First-principles data

r²SCAN run on Ag2HgGeF8 (#10) finished: field gradient Vzz (Hg) = -42.8 ×10²¹ V/m², field gradient's asymmetry (Hg) = 0.67, quadrupole coupling size (Hg) = 400 MHz, highest NQR line (Hg) = 215 MHz
r²SCAN run on RuIrPdPt (#99) finished: field gradient Vzz (Pt) = 4.65 ×10²¹ V/m², field gradient's asymmetry (Pt) = 0.00
HSE06 with spin–orbit coupling run on CaIrIn4 (#51) finished: undoped Seebeck coefficient with scattering by density of states (300 K) = -8 μV/K
r²SCAN run on BiAlO3 (Pmc21) finished: rms displacement at 298 K (Bi, a) = 0.081 Å, rms displacement at 298 K (Bi, b) = 0.087 Å, rms displacement at 298 K (Bi, c) = 0.065 Å, rms displacement at 298 K (Al, a) = 0.060 Å, rms displacement at 298 K (Al, b) = 0.067 Å, rms displacement at 298 K (Al, c) = 0.069 Å
HSE06 with spin–orbit coupling run on GaAs/AlP0.75Sb0.25 heterojunction, coherently strained to (001)-oriented GaAs (remark: the electron barrier from the first layer into the second and hole barrier from the first layer into the second missed their lab checks) finished: electron barrier from the first layer into the second = -0.106 eV
HSE06 with spin–orbit coupling run on VFe4AlSi2 (#166), mobile electrons finished: highest power factor over relaxation time (300 K) = 21 ×10¹⁰ W/(m K² s), highest power factor over relaxation time (600 K) = 37 ×10¹⁰ W/(m K² s), highest power factor over relaxation time (900 K) = 40 ×10¹⁰ W/(m K² s)
r2SCAN with spin–orbit coupling run on K2Co3S4 (#69) finished: magnetic anisotropy constant = 0.063 MJ/m³, magnetic anisotropy energy = 0.024 meV per magnetic atom
r²SCAN run on LaCu3Mn4O12 (Im-3) finished: Curie temperature = 297 K, mean field temperature = 336 K, Curie Weiss temperature = 336 K, magnon bandwidth = 86 meV, spin wave stiffness = 333 meV Å², exchange stiffness = 6.8 pJ/m
r²SCAN run on La2PtCu (#38) finished: field gradient Vzz (Pt) = 19.8 ×10²¹ V/m², field gradient's asymmetry (Pt) = 0.59
r2SCAN with HSE06 band edges run on Ba2SrSeO6 (#225), La_Ba, under the most favorable growth conditions for the defect finished: formation energy with Fermi level at valence band top (charge +1) = -0.51 eV
r²SCAN run on La2Zr3Si4 (#14) finished: elastic constant (C46) = -0.8 GPa
HSE06 with spin–orbit coupling run on WMoS4 (P-3m1), holes finished: highest power factor over relaxation time (300 K) = 3.7 ×10¹⁰ W/(m K² s), highest power factor over relaxation time (600 K) = 12 ×10¹⁰ W/(m K² s), highest power factor over relaxation time (900 K) = 23 ×10¹⁰ W/(m K² s)
r²SCAN run on RbBe2F5 (#5) finished: rms displacement along one axis at 298 K (Rb) = 0.150 Å, rms displacement along one axis at 298 K (Be) = 0.121 Å, rms displacement along one axis at 298 K (F) = 0.152 Å
r²SCAN run on CoCN2 (P63/mmc), at 300 K finished: frequency below which heat is carried (50%) = 89 cm-1, frequency below which heat is carried (90%) = 227 cm-1
HSE06 with spin–orbit coupling run on YAlTeO6 (#163), hole-type charge carriers finished: Seebeck coefficient at 600 K (doping 1e+18 per cm³) = 840 μV/K, Seebeck coefficient at 600 K (doping 1e+19 per cm³) = 642 μV/K, Seebeck coefficient at 600 K (doping 1e+20 per cm³) = 444 μV/K, Seebeck coefficient at 600 K (doping 1e+21 per cm³) = 248 μV/K
r²SCAN run on Co2In9 (#14) finished: energy above hull = 48 meV/atom
r²SCAN run on La2IrPdAs2O2 (#115), 193Ir Mössbauer effect finished: quadrupole splitting (Ir) = 0.34 mm/s, field gradient Vzz (Ir) = 2.17 ×10²¹ V/m², field gradient's asymmetry (Ir) = 0.00
r2SCAN+rVV10 run on U3TiSb5 (#193) finished: band centre from the Fermi level (filled shells, Sb 5s) = -9.66 eV, electrons per atom (filled shells, Sb 5p) = 3.4, band centre from the Fermi level (filled shells, Sb 5p) = -3.01 eV
r2SCAN+rVV10 run on Bi2Se3/WSe2 heterobilayer (remark: unreliable, as it has next to no gap) finished: interface dipole = 0.079 eV
r²SCAN run on MoMnGa (#107) finished: Curie Weiss temperature = 587 K
r²SCAN run on KZn4(BO3)3 (#13), calculated at 300 K finished: lattice thermal conductivity (a) = 0.94 W/(m K)
DD-RSH-CAM run on AgMgGaSe3 (Cm), V on Mg's site finished: transition level above valence band (+1/0) = 0.56 eV, transition level below conduction band (+1/0) = 1.30 eV
r2SCAN+rVV10 run on KHgSbSe3 (P21/m) finished: quadrupole coupling size (Hg) = 142 MHz, highest NQR line (Hg) = 71.7 MHz
r2SCAN with spin–orbit coupling run on RhPdPt4 (#70) finished: orbital moments (spins along c, Rh) = 0.033 μB, orbital moments (spins along c, Pd) = 0.005 μB, orbital moments (spins along a, Rh) = 0.008 μB, orbital moments (spins along a, Pd) = -0.029 μB